{"formula": "hexagonal TiZnO3(0001) surface", "case": "slab: large", "xc": "r2SCAN meta-GGA", "hydrogen adsorption energy E_ads using this trial's XC functional [eV]": 0.84}
{"formula": "Cu(NH3)2(C2N3)2(10-2) surface", "sg": "P2_1/c", "xc": "r2SCAN+rVV10", "hydrogen adsorption energy E_ads using this trial's XC functional [eV]": -0.50}